HSE06 hybrid DFT gives N incorporated on the C sublattice (N_{C}) (site 6 of 6) in SnSi5C6 [P3m1] (1 in 24) (remark: doubtful) a theoretical widest band gap in the vicinity of the Fermi level of 0.951 eV, a total spin moment m_s of the cell of 0.500 μB and a largest single-site spin moment (m_max) of 0.009 μB.